HSE06 on r²SCAN geometries predicts that a Zn atom (bonded to 4 O and 1 H; to 4 O without the defect; 1.87 Å from the defect) at interstitial H (charge -1; as H on metal; nearest metals Ga at 1.7 Å, Zn at 1.9 Å, Ga at 2.4 Å, Ga at 2.6 Å and Ga at 3.2 Å) in a-InGaZnO4 cooled at a rate of 3 × 10¹² K/s (remark: such values missed their lab check; a learned potential made the glass; usually not the lowest form at this charge) has a quadrupole coupling C_Q of ⁶⁷Zn of 10.2 MHz.